First-principles data

Yb4As2O [I4/mmm, no. 139] was studied in r2SCAN meta-GGA, where its shear modulus equals 46.3 GPa and its Young's modulus equals 114 GPa.

Within r2SCAN meta-GGA, BP3N6 [P1, no. 1] is found to have a shear modulus of 142 GPa and a Young's modulus of 332 GPa.

Within r2SCAN meta-GGA, BaCdSb2 [I4/mmm, no. 139] (non-spin-polarized) is found to have a shear modulus of 25 GPa and a Young's modulus of 62 GPa.

Within r2SCAN+U, CoAlO3 [R3c, no. 161] (non-spin-polarized) is found to have a shear modulus of 167 GPa and a Young's modulus of 414 GPa.